Calculated properties

r2SCAN gives migration of the argon interstitial in monoclinic O2Zr (P2_1/c, #14) (path: the lowest for long-range travel within one plane, charge 0) (remark: a rival form or path lies close; it may have changed its form; not checked against measurements) a migration energy at -2% biaxial strain in the (001) plane of 2.656 eV.

r2SCAN predicts that migration of the ruthenium interstitial in 4H-CSi (path: the lowest for long-range travel within one plane, charge 0) (remark: a rival form or path lies close; it may have changed its form; not checked against measurements) has a migration energy at -2% biaxial strain in the (001) plane of 1.666 eV.